compound & space group & case & functional & remark & result \\
\hline
Ru₂Al₉ & P2₁/c & at 6 GPa & GGA-PBE & - & distance from ruthenium to the furthest atom in its first coordination sphere 2.553 angstrom; volumetric change -5.320 % \\
Ru₄PdNi₃Si₄ & Pm & -0.5% uniaxial strain along [010] & r²SCAN & - & distance from ruthenium to the furthest atom in its first coordination sphere 2.945 angstrom; mean transverse normal strain 0.208 % \\
Nb₃Ru₆Co₂Ni & Pmm2 & at 12 GPa & GGA-PBE & - & distance from ruthenium to the furthest atom in its first coordination sphere 2.729 angstrom; volumetric change -4.200 % \\
Ti₃TaNb₄Ru₈ & P4mm & at 16 GPa & r²SCAN & doubtful & distance from ruthenium to the furthest atom in its first coordination sphere 3.322 angstrom \\
RuCoNi & C2/m & +3% uniaxial strain along [010] & r²SCAN & - & distance from ruthenium to the furthest atom in its first coordination sphere 2.748 angstrom \\
ordered Ba₀.₅Sr₀.₅RuO₃ & Imm2 & +1% biaxial strain in the (001) plane & DFT-LDA & - & distance from ruthenium to the furthest atom in its first coordination sphere 1.986 angstrom; εzz (z normal to the (001) plane) -0.891 % \\
WRuIr₂O₈ & Pmmm & -4.5% biaxial strain in the (001) plane & GGA-PBE & - & distance from ruthenium to the furthest atom in its first coordination sphere 2.005 angstrom; εzz (z normal to the (001) plane) 2.580 % \\
RuRh & C2 & at 8 GPa & r²SCAN & - & distance from ruthenium to the furthest atom in its first coordination sphere 2.690 angstrom; volumetric change -2.381 % \\
marcasite-type RuSb₂ & Pnnm & +2.4% biaxial strain in the (001) plane & GGA-PBE & - & distance from ruthenium to the furthest atom in its first coordination sphere 2.711 angstrom; εzz (z normal to the (001) plane) -1.104 % \\
RuCo₄Ni₂ & Cm & +1.6% biaxial strain in the (010) plane & GGA-PBEsol & - & distance from ruthenium to the furthest atom in its first coordination sphere 2.586 angstrom; εzz (z normal to the (010) plane) -0.998 % \\
TaTiRu₂Co₂ & Imm2 & -4.5% biaxial strain in the (010) plane & r²SCAN & - & distance from ruthenium to the furthest atom in its first coordination sphere 2.885 angstrom; εzz (z normal to the (010) plane) 4.761 % \\
Hf₃Ru₂CoAs₃ & Amm2 & +1.5% biaxial strain in the (001) plane & GGA-PBE & - & distance from ruthenium to the furthest atom in its first coordination sphere 3.053 angstrom; εzz (z normal to the (001) plane) -1.280 % \\